DFT results

When neutral antisite aluminum on the arsenic sublattice (Al_As) (site 3 of 5) in ordered In0.4Al0.6As (Cm, no. 8) (30-atom host supercell) is calculated with HSEsol (remark: doubtful), the net spin moment of the cell is 2 μB.